Calculated properties

Within BEEF-vdW on rev-vdW-DF2 geometries, an ordered monolayer of the alkyne C14H26 (R-C≡CH → RCC* + ½ H2, R = dodecyl) on (110) face of bare tantalum (5.21 molecules/nm², 2 per cell) (remark: not checked against measurements) is found to have a reaction energy per molecule relative to the uncoated surface and gas-phase molecules (negative = favorable) of -4.19 eV and a Φ<sub>bare</sub> of 5.01 eV.